When the (101) surface of NbRh (space group P4/mmm) (9.1 Å film) is calculated with r²SCAN, the workfunction is 4.6 eV.

We ran HISS on a slab cut parallel to the (111) plane of YbPb<sub>3</sub> (thickness ≈ 8 Å, In substituted for the outermost Pb) (remark: doubtful) and found that its workfunction is 3.7 eV.

We ran MS-B86bl on the (10-10) surface of Y3NiGa3Si2 (space group P-62m) (11.8 Å film) and found that its workfunction is 2.9 eV.

We ran HISS on a slab cut parallel to the (010) plane of Zr<sub>2</sub>PtGe (~8 Å thick, indexed on the ordered crystal's axes, outermost Pt replaced by Pd) and found that its workfunction is 3.6 eV.

When a slab cut parallel to the (10-10) plane of Zr<sub>3</sub>CoNi<sub>2</sub>Al<sub>3</sub> (~12 Å thick, indexed on the ordered crystal's axes, outermost Ni replaced by Pd) is calculated with HSE, the workfunction is 3.7 eV.

When a (11-20)-oriented InSnSb surface (space group No. 160) (slab thickness = 8.5 Å) is calculated with r²SCAN, the workfunction is 4.4 eV.

When a (101)-oriented Nb<sub>5</sub>Se<sub>4</sub> surface (space group No. 87) (slab thickness = 12.9 Å) is calculated with SG4, the workfunction is 3.7 eV.

When a (001)-oriented SrPdSi surface (space group No. 198) (slab thickness = 9.7 Å) is calculated with r2SCAN+rVV10, the workfunction is 3.3 eV.

We ran GGA-PBEsol on a (11-20)-oriented Zr<sub>4</sub>ZnInC<sub>2</sub> surface (space group No. 187) (slab thickness = 5.0 Å) and found that its workfunction is 3.4 eV.

We ran optPBE-vdW on a Ti<sub>Cr</sub> center (next to 2 Br and 4 Te) in a sheet of Cr<sub>2</sub>Te<sub>2</sub>BrI (1 of 12 replaced) (remark: doubtful) and found that its workfunction is 5.4 eV.

We ran GGA-PBEsol on a slab cut parallel to the (100) plane of Fe<sub>5</sub>Pt<sub>5</sub>Pd<sub>2</sub> (~12 Å thick, indexed on the ordered crystal's axes, outermost Fe replaced by Co) and found that its workfunction is 5.1 eV.

We ran BLYP on a (111)-oriented Ni<sub>2</sub>As surface (space group No. 225) (slab thickness = 6.2 Å) and found that its workfunction is 4.2 eV.